Simulation summary

At the r²SCAN ΔSCF on r²SCAN+rVV10 geometries level, a surface Ti atom (bonded to 8 Si, and to C of the adsorbate; level with the adsorbate-free surface's top heavy atom; one of 2 alike) beside intact adsorbed C2H4 on clean C54 TiSi2(001) surface (coverage 0.64 per nm²) (remark: its lab check passed, but had no case like this; the thin slab distorts; the surface is metastable, as it has a lower form) shows a ΔEB(Ti 2p3/2) relative to the substrate line of 0.39 eV, a Ti 2p3/2 XPS shift due to initial-state effects, measured from the substrate's own peak of 0.73 eV and a final-state (screening) contribution to the Ti 2p3/2 binding energy shift from the substrate line of -0.34 eV.

At the RPBE ΔSCF on r²SCAN+rVV10 geometries level, a surface Ti atom (bonded to 5 N, and to O of the adsorbate; 0.1 Å below the adsorbate-free surface's top heavy atom) beside intact adsorbed iPrOH on bare TiN (100) substrate (coverage 0.86 per nm²) (remark: its lab check passed, but had no case like this) shows a ΔEB(Ti 2p3/2) relative to the substrate line of 0.13 eV.